DFT results

## Ba2O6SnZr (space group P4/mmm), -2% uniaxial strain parallel to [001]
rigid-ion Morse (force field) results
elastic strain energy: 5.385 meV/atom
uniaxial stress (tension positive): -6.155 GPa

## Cd3Ni4Si3 (space group Pm), (100) plane strained biaxially by +2.4%
SevenNet-l3i5 (machine-learned potential) results
elastic strain energy: 9.339 meV/atom
average in-plane stress (tensile positive): 4.076 GPa

## β-TaNO (space group P21/c), -4.5% biaxial strain in the (001) plane
PET-MAD-S 1.6 (machine-learned potential) results
elastic strain energy: 84.13 meV/atom
average in-plane stress (tensile positive): -29.01 GPa

## Si2Tc2Th (space group I4/mmm), under biaxial strain of +1.6% in the (001) plane, other dimensions fixed
r2SCAN+SOC results
remark: doubtful
elastic strain energy: 8.891 meV/atom

## AlGa2P3 (space group I-4m2), (110) plane strained biaxially by +2%
GFN1-xTB (tight binding) results
elastic strain energy: 5.541 meV/atom
average in-plane stress (tensile positive): 1.964 GPa

## C6Si5Ta (space group P3m1), (0001) plane strained biaxially by +2%
PET-OMat-S (machine-learned potential) results
elastic strain energy: 13.29 meV/atom
average in-plane stress (tensile positive): 9.164 GPa

## Mg2O6SiSn (space group R3), +3.6% uniaxial strain parallel to [0001]
r2SCAN results
elastic strain energy: 10.17 meV/atom
uniaxial stress (tension positive): 8.966 GPa

## Sr2AlTaO6 (space group C2/m), -1.5% uniaxial strain along [010]
PBE results
remark: doubtful
elastic strain energy: 2.422 meV/atom
uniaxial stress (tension positive): -4.269 GPa

## Ge2SSe, sheet, +2% uniaxial strain along a shortest lattice vector
CHGNet 0.3.0 (machine-learned potential) results
remark: doubtful: it relaxed to a cell whose proportions differ from the given one's by over 8%
elastic strain energy: 1.184 meV/atom
uniaxial stress (tension positive): 0.456 N/m

## L10 NiFe (space group P4/mmm), +1% biaxial strain in the (001) plane
PET-OMat-S (machine-learned potential) results
elastic strain energy: 1.410 meV/atom
average in-plane stress (tensile positive): 1.972 GPa

## Rh2Co4Ni (space group Imm2), -1.6% biaxial strain in the (100) plane
PET-OMat-S (machine-learned potential) results
elastic strain energy: 7.411 meV/atom
average in-plane stress (tensile positive): -6.360 GPa

## polar orthorhombic O2Zr, +1.5% uniaxial strain parallel to [001]
PBE results
elastic strain energy: 2.462 meV/atom
uniaxial stress (tension positive): 4.647 GPa

## Ga3InO6 (space group Cm), under biaxial strain of +4.5% in the (010) plane, other dimensions fixed
GFN1-xTB (tight binding) results
elastic strain energy: 34.85 meV/atom
average in-plane stress (tensile positive): 9.317 GPa

## As2Hf3PRu3 (space group P-6), (11-20) plane strained biaxially by +1.5%
PET-MAD-S 1.6 (machine-learned potential) results
elastic strain energy: 7.161 meV/atom
average in-plane stress (tensile positive): 4.752 GPa

## Ca2O4Ru (space group Cmce), +0.75% uniaxial strain parallel to [010]
SevenNet-0 (machine-learned potential) results
elastic strain energy: 0.169 meV/atom
uniaxial stress (tension positive): 0.565 GPa

## AlCdInO4 (space group Imma), (001) plane strained biaxially by -2.4%
PET-OMat-S (machine-learned potential) results
elastic strain energy: 7.519 meV/atom
average in-plane stress (tensile positive): -4.017 GPa

## GeOs4Si3 (space group R3), (11-20) plane strained biaxially by -3%
MACE-MPA-0 (machine-learned potential) results
elastic strain energy: 27.36 meV/atom
average in-plane stress (tensile positive): -11.84 GPa

## BaSrZrSnO6 (space group F-43m), +2.4% biaxial strain in the (001) plane, other dimensions held
rigid-ion Morse (force field) results
elastic strain energy: 18.86 meV/atom
average in-plane stress (tensile positive): 8.290 GPa

## O4TiV (space group I-4m2), (110) plane strained biaxially by -3%
MACE-MPA-0 (machine-learned potential) results
elastic strain energy: 13.76 meV/atom
average in-plane stress (tensile positive): -6.448 GPa

## Hg3STe2 (space group P3m1), +0.75% uniaxial strain along [0001]
PET-OMAD-S (machine-learned potential) results
elastic strain energy: 0.327 meV/atom
uniaxial stress (tension positive): 0.435 GPa

## HfO4Zr (space group P-4m2), +1.2% shear deformation between [001] and [110]
PBEsol results
elastic strain energy: 0.153 meV/atom
stress in shear: 0.357 GPa

## GaInN4Y2 (space group P-42m), (100) plane strained biaxially by -0.75%
PBE results
elastic strain energy: 0.634 meV/atom
average in-plane stress (tensile positive): -0.829 GPa

## NbP2Ta (space group Imm2), under biaxial strain of +1.5% in the (001) plane, other dimensions fixed
r2SCAN results
elastic strain energy: 10.91 meV/atom
average in-plane stress (tensile positive): 7.292 GPa

## Al3C4Ta2 (space group P63/mmc), -1% uniaxial strain parallel to [1-100]
PET-MAD-S 1.6 (machine-learned potential) results
elastic strain energy: 1.245 meV/atom
uniaxial stress (tension positive): -3.551 GPa

## AgBiS2 (space group R-3m), +2.4% uniaxial strain parallel to [11-20]
PBEsol results
elastic strain energy: 2.471 meV/atom
uniaxial stress (tension positive): 1.565 GPa

## zinc-blende GaN (space group F-43m), +2.25% uniaxial strain along [001], other dimensions held
MACE-MPA-0 (machine-learned potential) results
elastic strain energy: 4.168 meV/atom
uniaxial stress (tension positive): 5.134 GPa

## Fe5Co4Pd (space group P4/mmm), +2% biaxial strain in the (001) plane, other dimensions held
EAM (force field) results
remark: doubtful: it relaxed to a cell whose proportions differ from the given one's by over 8%
elastic strain energy: 10.90 meV/atom
average in-plane stress (tensile positive): 7.143 GPa

## ST12 Ge, +1.5% [110] uniaxial strain, lateral dimensions fixed
GFN1-xTB (tight binding) results
elastic strain energy: 1.800 meV/atom
uniaxial stress (tension positive): 1.700 GPa

## AlNaTe2 (space group I4/mcm), under biaxial strain of -1.5% in the (001) plane, other dimensions fixed
PET-OMAD-S (machine-learned potential) results
elastic strain energy: 1.636 meV/atom
average in-plane stress (tensile positive): -0.642 GPa

## AgLaO7Ta2 (space group I-4m2), -1% uniaxial strain parallel to [110]
PET-MAD-S 1.6 (machine-learned potential) results
elastic strain energy: 0.759 meV/atom
uniaxial stress (tension positive): -1.625 GPa

## Cd2Zr2P3Cl3 (space group C2/m), +3% uniaxial strain along [001]
PET-OMAD-S+D3(BJ) (machine-learned potential) results
elastic strain energy: 4.996 meV/atom
uniaxial stress (tension positive): 2.436 GPa

## MgO7Zn6 (space group Cm), (001) plane strained biaxially by +1.5%
rigid-ion Morse (force field) results
elastic strain energy: 1.863 meV/atom
average in-plane stress (tensile positive): 1.653 GPa